DFT results

The reaction O-Al(iBu)2* → O-AlH(iBu)* + Me2C=CH2 (β-hydride elimination; following O-H* + Al(iBu)3 → O-Al(iBu)2* + isobutane; the grafted Al is bonded to one O and one OH of the surface) on (101) face of α-cristobalite (SiO₂) bearing 4.9 single silanols (≡Si–OH) per square nanometre (1.63 nm² cell) was studied in RPBE//r²SCAN+rVV10 (remark: not checked against measurements; a higher saddle may lie on the way), where its activation barrier equals 1.62 eV and its reverse barrier (from the adsorbed products) equals 0.59 eV.